Simulation summary

## RaCO3 (radium carbonate) in R3m
DFT (r2SCAN) results
density: 5.83 g/cm³
energy above competing phases: 17 meV/atom
cohesive energy: 5.89 eV/atom

## LiTbTe2 in I41/amd
r2SCAN+rVV10 results
density: 6.05 g/cm³
energy above competing phases: 24 meV/atom